Calculated properties

Crystal & Space group & Theory & Formation energy per atom [eV per atom] \\
\hline
Al$_4$AsN$_3$ & R$\bar{3}$m & DFT (PBEsol) & -0.8 \\